formula, case, functional, remark, shortest O–Rh interatomic distance [Å], Bader charge of the O solute [e], solute-induced expansion normal to the boundary (relative to the clean boundary) [Å]
O-decorated Σ3(111)/[1-10] coherent twin GB in fcc-Rh, "interstitially segregated, 3.2 solute atoms per square nanometre", r²SCAN, the solute's site lies off the boundary plane, 1.91, -0.87, 0.24